Calculated properties

Formula & Space group & Functional & Enthalpy of formation [eV per atom] \\
\hline
TiPd$_2$Sn & I4/mmm & r2SCAN & -0.62 \\
TlInCl$_4$Br$_2$ & P1 & vdW-DF-cx & -1.08 \\
SrAlPd$_2$Ga & I-4m2 & r2SCAN & -0.72 \\
Ag$_2$HgSiTeSe$_3$ & Pmn2$_1$ & MACE-MPA-0 (machine-learned potential) & -0.24 \\
VTaO$_4$ & I4$_1$md & PBEsol & -2.66 \\
Pt$_2$CuAl & P4/mmm & r2SCAN & -0.75 \\
HfZr$_3$Ta$_2$N$_6$ & C2 & PBEsol & -1.64 \\
Zr3SiS & Cmcm & PBEsol & -1.18 \\
Zr$_4$PdAu & I422 & r2SCAN+SOC & -0.48 \\
ZrHf$_3$Al$_2$C$_2$ & P3m1 & r2SCAN & -0.79 \\
PdSi$_2$P$_3$ & Imm2 & MACE-MPA-0 (machine-learned potential) & -0.28 \\
Ba$_2$SeS$_2$ & Cmc2$_1$ & WC & -1.64 \\